* bixbyite Y2O3 exposing an adsorbate-free (111) plane, surface Y atom (bonded to 5 O, and to Br of the adsorbate; 0.9 Å below the adsorbate-free surface's top heavy atom; one of 3 alike) beside reacted HBr (split into Br (on Y) and H (on O)), adsorbate coverage of 0.52 per nm²: HSE06 ΔSCF on r2SCAN+rVV10 geometries (remark: its lab check passed, but had no case like this; other products may be lower; less sure for a transition metal in a compound) core-level Y 3d5/2 binding-energy shift (relative to the substrate's own line) 0.29 eV